| Crystal | Space group | Case | Theory | Volume [Å³/atom] |
|---|---|---|---|---|
| potassium aluminum telluride KAlTe2 | Amm2, #38 | - | PBE+D3(BJ) | 31 |
| ordered Ba0.5Ca0.5ZrO3 | Imm2, #44 | - | PBE | 14 |
| AlGa3P3N | R3m | - | r2SCAN | 18 |
| ordered Hf0.5Ti0.5OS | Cmmm, #65 | at 8 GPa | PBE | 15 |